the transition state in the aqueous oxidation of the Si-Ge bond of SiH2(OH)-GeH3 (a cluster model of SiGe) by ClO⁻ (3 further explicit waters, etchant at 1 mol/L, one-step oxidation; at this point: Si-O forms, Ge-O forms, Si-Ge breaks and O-Cl breaks) was studied in B3LYP-D4/C-PCM, where its Si-Ge distance (bond to the leaving group) equals 2.405 Å, its magnitude of the imaginary frequency equals 96 cm-1, its Si-O distance (forming bond) equals 2.252 Å and its angle between the forming bond and the bond to the leaving group equals 80 degrees. One impact of a neutral 50 eV Ar atom on Si(100)-(2×1), with one F on each dimer atom (incident at 55° from the normal, on a line that passes 1.84 Å from F 1.5 Å above the top and 1.23 Å from F 1.5 Å above the top, slab at 0 K, depths below the host's highest atom, negative above it) was studied in r2SCAN molecular dynamics (remark: one trajectory, not a mean), where its kinetic energy of the projectile (at 26.2 fs) equals 47.71 eV, its kinetic energy of the projectile (at 30.5 fs) equals 46.02 eV, its kinetic energy of the projectile (at 42.4 fs) equals 23.60 eV, its kinetic energy of the projectile (at 53.2 fs) equals 19.95 eV, its kinetic energy of the projectile (at 107.4 fs) equals 2.54 eV and its kinetic energy of the projectile (at 257 fs) equals 0.69 eV. Within r2SCAN+rVV10, fluorinated TiO2(anatase)(101), 5.2 terminal / 5.2 bridging F per nm², with 1.7 O per nm² replaced by 2 F each (1.16 nm² surface cell) (remark: a rebuilt layer, which a real surface needn't reach; from a provisional projection) is found to have a mean ICOHP of the intact back bonds to F before the modification (lifted surface Ti bonded to 2 F of the added atoms) of -3.18 eV and a mean ICOHP of the intact back bonds to F after the modification (lifted surface Ti bonded to 2 F of the added atoms) of -2.57 eV. Within r2SCAN, Ir_i in amorphous Y2O3 (q = +3, average of the lowest-energy sites of the cells) (remark: a learned potential made the glass) is found to have a Bader charge of Ir of 1.19 e and a net spin moment of 1 μB. I migration by the interstitial mechanism in Ti2N [P42/mnm] was studied in r2SCAN (remark: not checked against measurements; the lowest interstitial has a host atom off its site, which may take a high barrier to reach; in the undisturbed crystal it would dissolve less, bind to vacancies more strongly and perhaps move faster; the small cell strains the interstitial, raising its energy; the small cell strains the saddle, raising its energy; reaching this path from the most stable site may cost more), where its migration barrier for diffusion along [001] (without zero-point energy) equals 0.53 eV and its migration barrier for diffusion along [001] (with zero-point energy) equals 0.52 eV. A C atom (in C8H25HfN4; bonded to 3 H and N; one of 8 alike) of reacted Hf(NMe2)4 (turned into C8H25HfN4 (with H from the slab, on Hf and O)) on amorphous HfO2 bearing 6.7 OH groups per square nanometer (coverage = 0.84/nm2) was studied in HSE06 ΔSCF on r2SCAN+rVV10 geometries (remark: not checked against measurements; one small patch, and a learned potential made the glass; other products may be lower), where its core-level C 1s binding-energy shift (relative to C bonded to 3 H and N in gaseous Hf(NMe2)4, a mean over 8 such atoms) equals -0.58 eV. the gas-phase oxidative addition WCp2 + HBr → WHCp2Br was studied in ωB97X-D3(BJ), where its Hirshfeld charge on the W in the first reactant equals 0.20 e, its Br-H distance (reacting bond in the second reactant) equals 1.42 Å, its Br-H Mayer bond order (reacting bond in the second reactant) equals 0.99 and its Hirshfeld charge on the Br in the second reactant equals -0.10 e. Within PBEsol, the band of the antisymmetric Si-O stretch of O bonded to two Si (one mode per cell) at the reacting site after the step O-H* + SiMe3(NC4H8) → O-SiMe2(NC4H8)* + CH4 on α-cristobalite SiO2(101) slab bearing 4.9 single silanols (≡Si-OH) per square nanometer of surface (cell area 1.6 nm²) (remark: the product may have lower forms) is found to have a mean length of the stretching bonds of 1.630 Å. A hafnium substitutional on aluminum next to a hafnium substitutional on aluminum in α-aluminum oxide [R-3c] (charge +1, spin 1/2, about D3 symmetry, nucleus: Al with 6 O at 1.81 to 2.00 Å, 2.92 Å from the atom with the most spin, mean of 6 alike) was studied in HSE06 (remark: the isotropic part lacks core polarization), where its isotropic ²⁷Al hyperfine coupling a equals 3.99 MHz and its axial ²⁷Al hyperfine coupling b (A∥ = a + 2b) equals 0.39 MHz. Within optB88-vdW//rev-vdW-DF2, the reaction SiH3Cl* → SiH2Cl* + H* on Si-terminated TaSi2(10-12) precovered with 15.7 F per nm² (1.53 nm² cell) (remark: the same calculation in rev-vdW-DF2 missed its lab check on clean surfaces' barriers; the layer has a lower arrangement that the search missed; the surface itself rearranges; counts from the reactant's rearranged layer; the top may be too high, as its layer is in a higher form than the reactant's; the search may have missed a lower arrangement of the layer; may include a further rebuilding of the surface; the saddle is mainly another motion than the bond's breaking; it binds differently on the clean surface) is found to have an energy of the transition state less that on the clean surface, both relative to the gas of 1.69 eV. Within HSE06 on r2SCAN geometries, an O atom (neighbours Ga at 1.83 Å (which has 2 O), Zn at 1.87 Å (3 O), Zn at 1.98 Å (4 O); 2.76 Å from the defect) at an O vacancy holding one H (charge 0; as H on metal; the missing O was bonded to 2 Ga and 1 Zn; nearest metals Ga at 2.1 Å, Ga at 2.5 Å, Zn at 2.7 Å, Ga at 3.4 Å and In at 3.4 Å) in amorphous InGaZnO4 of low density (5.24 g/cm³) (remark: a learned potential made the glass; this form is never the stable one in HSE06) is found to have a net s spin on the atom (in its PAW sphere) of 0.008 electrons and a net p spin on the atom (in its PAW sphere) of 0.085 electrons. Within r2SCAN, an added boron atom in amorphous WN (in a single cell, at the most stable site, nearest W atoms at 2.05, 2.13, 2.29, 2.30, 2.38, 2.52 Å) (remark: a most stable site has a host atom moved to another place, and a lower one may have been missed; a learned potential made the glass) is found to have a vibrational frequency of B in the fixed host (lowest of three modes) of 346 cm⁻¹, a vibrational frequency of B in the fixed host (middle of three modes) of 602 cm⁻¹ and a vibrational frequency of B in the fixed host (highest of three modes) of 846 cm⁻¹. CH3C adlayer on the Al/Ru-terminated RuAl(110) surface (surface cell area 1.01 nm²) was studied in rev-vdW-DF2 (remark: not checked against measurements), where its mean formation energy per adsorbate (1.0 per nm², against CH4(g) and H2(g)) equals 0.97 eV, its mean formation energy per adsorbate (2.0 per nm², against CH4(g) and H2(g)) equals 0.96 eV, its mean formation energy per adsorbate (3.9 per nm², against CH4(g) and H2(g)) equals 1.05 eV, its mean formation energy per adsorbate (5.9 per nm², against CH4(g) and H2(g)) equals 1.23 eV, its mean formation energy per adsorbate (6.9 per nm², against CH4(g) and H2(g)) equals 1.30 eV and its mean formation energy per adsorbate (7.9 per nm², against CH4(g) and H2(g)) equals 1.35 eV. Within DD-PBE0 on HSE06 geometries, the carbon interstitial in diamond-cubic germanium [Fd-3m] (at the measured lattice, charge +1, spin 1/2, about C2v symmetry, nucleus: Ge with 4 Ge at 2.44 to 2.45 Å, 7.31 Å from the atom with the most spin, mean of 4 alike) (remark: the isotropic part lacks core polarization) is found to have an isotropic ⁷³Ge hyperfine coupling a of -1.45 MHz and an axial ⁷³Ge hyperfine coupling b (A∥ = a + 2b) of -0.27 MHz. an anatase-phase TiO2/SiO2 superlattice with (100) interfaces (2 and 1 cation planes in turn, stress-free, space group P1, the ideal anatase cell's axes) was studied in LDA (remark: not checked against measurements), where its mean polar displacement of Ti along a equals 0.010 Å, its mean polar displacement of Ti along b equals 0.016 Å, its mean polar displacement of Ti along c equals 0.008 Å and its ionic polarization from formal charges equals 14.9 μC/cm². interstitial O in amorphous In-Ga oxide (In:Ga = 2:1) (at a site where it rests at charge 0 as a peroxide ion, with O bonded to Ga at 1.92 Å, In at 2.18 Å, and O bonded to In at 2.15 Å, In at 2.26 Å) was studied in HISS (remark: a learned potential made the glass; not checked against measurements, and a related check on crystals missed; one site in one model), where its transition level below conduction band (0/-2) equals 1.23 eV and its transition level above valence band (0/-2) equals 2.14 eV. Within RPBE, diffusion of the pair of substitutional Al and a vacancy on Si sites along the (011) twin boundary in C54 TiSi2 (conventional cell with a the shortest and c the longest edge) (remark: not checked against measurements) is found to have a segregation energy from the same defect in bulk TiSi2 (negative if bound) of -0.42 eV. The reaction Al(CH3)2* → AlCH3* + CH3* (decomposition of an adsorbed fragment; the group's CH3 moves to a surface Ga atom that is bonded to its site, and its Al atom bonds to a surface P atom that is two bonds from its site) at two bonded surface atoms (Ga-CH3 and P-Al(CH3)2) on otherwise clean GaP(110) (1.25 nm² cell) was studied in r2SCAN+rVV10 (remark: the surface rearranged as it relaxed), where its length of the new C-Ga bond in the product equals 1.97 Å and its length of the new Al-P bond in the product equals 2.39 Å. The reaction F* + H* → HF (ligand's removal by adsorbed hydrogen; following HF → F* + H*) on clean Al(111) (1.10 nm² surface cell) was studied in rev-vdW-DF2//r2SCAN+rVV10 (remark: not checked against measurements), where its activation barrier equals 1.30 eV and its reverse barrier (from the adsorbed products) equals 0.24 eV. the dissociation of adsorbed CH3C(C)NH2 into adsorbed CH2C(C)NH2 and H on the Co/Si-terminated CoSi2(110) surface was studied in optB88-vdW//rev-vdW-DF2 (remark: the same calculation in rev-vdW-DF2 missed its lab check; the barrier may be too low, as DFT didn't follow the whole path), where its activation barrier from the adsorbed reactant equals 1.20 eV. The 108 O atoms in amorphous In-Ga-O with In:Ga = 3:1 (sample 7, generated by quenching, no defect introduced) was studied in r2SCAN with semicore states (remark: such values missed their lab check; a learned potential made the glass), where its mean size of the quadrupole coupling C_Q of ¹⁷O (over all) equals 3.52 MHz, its mean size of the quadrupole coupling C_Q of ¹⁷O (over the 46 bonded to 3 metals) equals 4.74 MHz and its mean size of the quadrupole coupling C_Q of ¹⁷O (over the 61 bonded to 4 metals) equals 2.62 MHz. Within harmonic transition-state theory on optB88-vdW//rev-vdW-DF2, the bond-breaking step CH3OH* → CH2OH* + hydrogen adatom on ruthenium (0001) with a preadsorbed CH2CHCH2 density of 2.9 nm⁻² (surface cell area 1.02 nm²) (remark: the same calculation in rev-vdW-DF2 missed its lab check on clean surfaces' barriers) is found to have a log10 of the forward rate constant in s⁻¹ (200 °C) of 2.1, a log10 of the forward rate constant in s⁻¹ (300 °C) of 3.7, a log10 of the forward rate constant in s⁻¹ (400 °C) of 4.7 and a log10 of the backward rate constant in s⁻¹ (300 °C, per site at unit coverages) of 4.6. A Mo atom (in F4Mo; bonded to 4 F, and to 2 Ta of the surface) of reacted MoF6 (split into F4Mo (on Ta) and 2 × F (on Ta)) on clean Ta(110) (coverage = 0.81/nm2) was studied in r2SCAN+rVV10 (remark: other products may be lower), where its shortest bond length Mo-F equals 2.03 Å, its longest bond length Mo-F equals 2.04 Å, its shortest bond length Mo-Ta (to the surface) equals 2.57 Å, its longest bond length Mo-Ta (to the surface) equals 2.63 Å and its height above the adsorbate-free surface's top heavy atom equals 2.0 Å. Within rev-vdW-DF2 + harmonic transition-state theory, inward diffusion of P at the Pt(111) surface (2.1 P atoms/nm², from its most stable site on the surface to that up to 2.15 Å deep) (remark: not checked against measurements; the highest saddle may be that of a move along the surface) is found to have a log10 of the rate constant in s⁻¹ (200 °C) of -3.8, a log10 of the rate constant in s⁻¹ (300 °C) of -0.9 and a log10 of the rate constant in s⁻¹ (400 °C) of 1.1.